First-principles data

uncovered W(110) vs. NH2/NH-terminated amorphous Si3N4 (4.3 and 4.3 per nm² respectively), initial uptake of MoCl5 after the inhibitor C6H6 (100 Pa; a full layer wherever it stays), precursor gas at 10 Pa by transition-state theory on r²SCAN+rVV10 (no better than guessing on published processes) (remark: this method missed its lab check on sticking probabilities; first steps on ideal surfaces, not a film's selectivity; one patch of a glass that a learned potential made; the limits are for a further step that takes 1 s or no time; the slab has a lower form; this approach missed its lab check on selectivity; uptake on Si3N4 may be too high; uptake on W(110) is rough) -> minimum log10 ratio of the uptake rate on W(110) to that on Si3N4 at 400 °C -2.4, minimum log10 ratio of the uptake rate on W(110) to that on Si3N4 at 550 °C -4.7, upper limit of log10 of the uptake rate on W(110) over that on Si3N4 at 400 °C 0.0, upper limit of log10 of the uptake rate on W(110) over that on Si3N4 at 550 °C 0.3